DFT results

HSE06 gives Pt5Au [P4/mmm, #123] a min. optical phonon freq. at Γ (imag. as negative) of 52.57 cm^-1.
r2SCAN gives SiC (silicon carbide) [Pnnm, #58] (external pressure of 3 GPa) a min. optical phonon freq. at Γ (imag. as negative) of 202.7 cm^-1, a κl,avg (300 K) of 325.0 W/(m K) and an isotopically pure lattice thermal conductivity κ_pure at room temperature, averaged over x, y and z of 361.4 W/(m K). Experimentally, SiC (6H, P63mc) at ambient pressure has a thermal conductivity of 4.9 W/(cm K), or 490 W/(m K) (298 K).
PBEsol gives NbIrCo2 [P4/mmm, #123] (under biaxial strain of -1.6% in the (110) plane) a min. optical phonon freq. at Γ (imag. as negative) of 159.2 cm^-1, a λep of 0.250 and an electron MFP at room temperature of 9.663 nm.
PBEsol gives Zr4MoAl3 [I4/mmm, #139] (remark: doubtful: it relaxed to a cell whose proportions differ from the given one's by over 8%) a min. optical phonon freq. at Γ (imag. as negative) of 127.6 cm^-1, a 300 K lattice-scattering resistivity in the basal plane of 38.38 μΩ·cm, a phonon-limited resistivity along the c axis at room temperature of 116.0 μΩ·cm, a λep of 0.528 and an electron MFP at room temperature of 3.742 nm.
PET-MAD-S 1.6 (machine-learned potential) predicts that Pb4MgS5 [R-3m] (at 1 GPa) has a min. optical phonon freq. at Γ (imag. as negative) of 33.80 cm^-1.
HISS gives KNa2BiBr6 [R3, #146] ((0001)-plane biaxial strain: +1.6%, cell clamped out of plane) a min. optical phonon freq. at Γ (imag. as negative) of 42.65 cm^-1.
HSE12s predicts that CoNiSn4 [R-3m, #166] has a min. optical phonon freq. at Γ (imag. as negative) of 79.82 cm^-1.
HSE06 gives LuZnGa2 [P4/mmm] a min. optical phonon freq. at Γ (imag. as negative) of 86.90 cm^-1.
r2SCAN gives La3CuSnSe7 [P63, #173] a min. optical phonon freq. at Γ (imag. as negative) of 38.27 cm^-1.
vdW-DF-cx predicts that HfIrGe [P-6m2, #187] has a min. optical phonon freq. at Γ (imag. as negative) of 99.64 cm^-1.
PBEsol predicts that NiZnGe [Pmmm, #47] has a min. optical phonon freq. at Γ (imag. as negative) of 80.18 cm^-1.
LDA gives NiSn2 [Fm-3m, #225] a min. optical phonon freq. at Γ (imag. as negative) of 150.1 cm^-1.
r2SCAN gives InBiTa2O8 [P-1, #2] (under biaxial strain of +0.8% in the (001) plane) a min. optical phonon freq. at Γ (imag. as negative) of 48.55 cm^-1.
r2SCAN predicts that LaAgPb [P63mc, #186] has a min. optical phonon freq. at Γ (imag. as negative) of 64.60 cm^-1.
rVV10 gives MoTiSe2Te2 [P2/m, #10] a min. optical phonon freq. at Γ (imag. as negative) of 82.13 cm^-1.
PBEsol gives α-Si3N4 [P31c] (+4.5% shear strain between [0001] and [11-20]) a min. optical phonon freq. at Γ (imag. as negative) of 189.6 cm^-1, a relative permittivity εr (electronic contribution, averaged over directions) of 4.346 and a static refractive index n(0) averaged over directions of 2.085. In the lab, unstrained Si3N4 (phase not stated) shows an electronic permittivity of 4. In the lab, unstrained Si3N4 (α, P31c) shows a refractive index of 2.1 (single crystal).
r2SCAN predicts that In6P2As3Sb [P-4m2, #115] has a min. optical phonon freq. at Γ (imag. as negative) of 34.90 cm^-1.
r2SCAN+D3(BJ) predicts that ScSb2Se2S2Br [C2/m, #12] (uniaxial strain ε = +1% along [010]) has a min. optical phonon freq. at Γ (imag. as negative) of 44.67 cm^-1.
r2SCAN gives Cu2InGaTe4 [I-42m, #121] (under biaxial strain of +1% in the (001) plane) a min. optical phonon freq. at Γ (imag. as negative) of 51.73 cm^-1.
r2SCAN predicts that VMoSi3Ge [Cm, #8] (under biaxial strain of +4.5% in the (100) plane) has a min. optical phonon freq. at Γ (imag. as negative) of 150.3 cm^-1.
r2SCAN predicts that NiSnF6 [R-3] has a min. optical phonon freq. at Γ (imag. as negative) of 134.7 cm^-1.
vdW-DF2 predicts that Al2InGaPSb3 [Amm2, #38] has a min. optical phonon freq. at Γ (imag. as negative) of 35.22 cm^-1.
PBEsol predicts that Rb2HfBr4I2 [C2/m] (on the lattice of Rb2TiBr4I2) has a min. optical phonon freq. at Γ (imag. as negative) of 17.73 cm^-1.
PBEsol gives YZnAsO [R-3m, #166] a min. optical phonon freq. at Γ (imag. as negative) of 65.14 cm^-1.